Simulation summary

r2SCAN ΔSCF on r2SCAN+rVV10 geometries run on hydroxylated wurtzite ZnO(0001) with a bridging OH density of 5.6 × 10¹⁴ cm⁻², surface Zn atom (bonded to 4 O, and to O of the adsorbate; 1.1 Å below the adsorbate-free surface's top heavy atom) beside adsorbed atomic O, coverage 0.92 per nm² (remark: the slab has an unscreened polarization field; the slab's own field lowers the top's lines by roughly 0.2 eV against the substrate's; its calibration, in a metal, may not carry over; a bond of the surface opens) finished: core-level Zn 2p3/2 binding energy (from the vacuum level of the adsorbate-free surface, calibrated to one measured line) = 1024.34 eV
HSE06 ΔSCF on r2SCAN+rVV10 geometries run on clean (-111)-oriented monoclinic ZrO2 surface, Zn atom (bonded to 3 O of the surface) of the adsorbed product of the step ZnEt* → Zn* + Et* (earlier: ZnEt2 dissociates at its bond to Et), coverage 0.75 per nm² (remark: its lab check passed, but had no case like this; its calibration, in a metal, may not carry over; the product may have lower forms; less sure, as electrons probably drifted into a level that the hole pulls down) finished: core-level Zn 2p3/2 binding energy (from the vacuum level of the adsorbate-free surface, calibrated to one measured line) = 1028.04 eV
HSE06 ΔSCF on r2SCAN+rVV10 geometries run on hydroxylated rutile SnO2(110) with 4.7 terminal and 4.7 bridging OH per nm², Zn atom (in C2H5Zn; bonded to C, and to 2 O of the surface) of the adsorbed product of the step O-H* + ZnEt2 → O-ZnEt* + C2H6, coverage 0.78 per nm² (remark: its lab check passed, but had no case like this; its calibration, in a metal, may not carry over; the product may have lower forms) finished: core-level Zn 2p3/2 binding energy (from the vacuum level of the adsorbate-free surface, calibrated to one measured line) = 1027.29 eV